DFT results

dielectric-dependent PBE0 predicts that amorphous Si0.5Ti0.5O1.22N0.52 on GaN (remark: a learned potential made the glass) has a computed band-gap energy of the gate insulator of 4.575 eV.

dielectric-dependent PBE0 gives amorphous Si0.6Ho0.4O1.8 on Si (remark: a learned potential made the glass; this method failed its lab check; 4f levels left out) a computed band-gap energy of the gate insulator of 7.714 eV.

dielectric-dependent PBE0 predicts that an amorphous Ho0.7Si0.3O1.41N0.16/Ge stack (remark: a learned potential made the glass; this method failed its lab check; 4f levels left out) has a computed band-gap energy of the gate insulator of 5.591 eV.

dielectric-dependent PBE0 gives an amorphous Ge0.9La0.1O1.42N0.35/GaN stack (remark: a learned potential made the glass) a computed band-gap energy of the gate insulator of 5.026 eV.

dielectric-dependent PBE0 predicts that an amorphous B0.9Al0.1N/GaN stack (remark: a learned potential made the glass) has a computed band-gap energy of the gate insulator of 4.910 eV.

dielectric-dependent PBE0 predicts that amorphous Mg0.8Si0.2O0.87N0.22 on 4H-SiC (remark: a learned potential made the glass) has a computed band-gap energy of the gate insulator of 4.837 eV.

dielectric-dependent PBE0 gives an amorphous Ta0.9Si0.1O1.78N0.45/GaN stack (remark: a learned potential made the glass) a computed band-gap energy of the gate insulator of 4.243 eV.

dielectric-dependent PBE0 predicts that an amorphous Be2P2O7/4H-SiC stack (remark: a learned potential made the glass) has a computed band-gap energy of the gate insulator of 9.626 eV.

dielectric-dependent PBE0 predicts that an amorphous B0.8Mg0.2O1.4/GaN stack (remark: a learned potential made the glass) has a computed band-gap energy of the gate insulator of 8.942 eV.

dielectric-dependent PBE0 predicts that amorphous Si0.7Ba0.3O1.03N0.44 on monolayer MoSe2 (remark: a learned potential made the glass; this method failed its lab check) has a computed band-gap energy of the gate insulator of 5.515 eV.

dielectric-dependent PBE0 predicts that an amorphous Hf0.6Y0.4O1.8/SiGe3 stack (remark: a learned potential made the glass; this method failed its lab check) has a computed band-gap energy of the gate insulator of 6.224 eV.

dielectric-dependent PBE0 predicts that an amorphous Nb0.9Si0.1O2.45/single-layer MoSe2 stack (remark: a learned potential made the glass; this method failed its lab check) has a computed band-gap energy of the gate insulator of 5.219 eV.

dielectric-dependent PBE0 predicts that an amorphous Ti0.8Nd0.2O1.9/GaP stack (remark: a learned potential made the glass; this method failed its lab check; 4f levels left out) has a computed band-gap energy of the gate insulator of 4.770 eV.

dielectric-dependent PBE0 predicts that an amorphous Mg2Y2O5/Ge stack (remark: a learned potential made the glass; this method failed its lab check) has a computed band-gap energy of the gate insulator of 5.671 eV.

dielectric-dependent PBE0 predicts that an amorphous Hf0.6Ti0.4O2/GaN stack (remark: a learned potential made the glass) has a computed band-gap energy of the gate insulator of 5.333 eV.

dielectric-dependent PBE0 gives an amorphous Sc0.9Zr0.1O1.55/4H-SiC stack (remark: a learned potential made the glass) a computed band-gap energy of the gate insulator of 5.824 eV.

dielectric-dependent PBE0 gives an amorphous Hf0.5Nb0.5O1.37N0.59/GaN stack (remark: a learned potential made the glass) a computed band-gap energy of the gate insulator of 3.653 eV.

dielectric-dependent PBE0 gives amorphous Zr0.7Ti0.3O1.45N0.36 on 4H-SiC (remark: a learned potential made the glass) a computed band-gap energy of the gate insulator of 3.907 eV.

dielectric-dependent PBE0 predicts that amorphous Nb0.8Ba0.2O2.2 on monolayer WS2 (remark: a learned potential made the glass; this method failed its lab check) has a computed band-gap energy of the gate insulator of 5.442 eV.

dielectric-dependent PBE0 gives an amorphous Zn0.6Si0.4O1.4/4H-SiC stack (remark: a learned potential made the glass) a computed band-gap energy of the gate insulator of 5.891 eV.

dielectric-dependent PBE0 predicts that an amorphous Sc0.9Zr0.1O1.55/Si stack (remark: a learned potential made the glass; this method failed its lab check) has a computed band-gap energy of the gate insulator of 5.824 eV.

dielectric-dependent PBE0 predicts that an amorphous GeMgO3/GaN stack (remark: a learned potential made the glass) has a computed band-gap energy of the gate insulator of 5.927 eV.

dielectric-dependent PBE0 predicts that amorphous Si0.6Sn0.4O2 on GaN (remark: a learned potential made the glass) has a computed band-gap energy of the gate insulator of 6.059 eV.

dielectric-dependent PBE0 gives amorphous Y0.7Ti0.3O1.65 on 4H-SiC (remark: a learned potential made the glass) a computed band-gap energy of the gate insulator of 5.525 eV.